low-density amorphous structure of InGaZnO4 at 5.53 grams per cubic centimetre, O atom (neighbours In at 2.07 Å (which has 4 O), In at 2.13 Å (5 O), In at 2.13 Å (5 O); 2.58 Å from the defect) at an O vacancy with one H 3.2 Å away (charge 0; as H on metal; the missing O was bonded to 3 In and 1 Ga; the metals nearest to the vacant site are In at 1.9 Å, Zn at 2.1 Å, In at 2.3 Å, Ga at 3.0 Å and Ga at 3.5 Å) / HSE06 on r²SCAN geometries (remark: a learned potential made the glass; this form is never the stable one in HSE06) / site-projected s spin magnetisation (PAW sphere) 0.012 electrons / p-orbital spin population in the atom's PAW sphere 0.051 electrons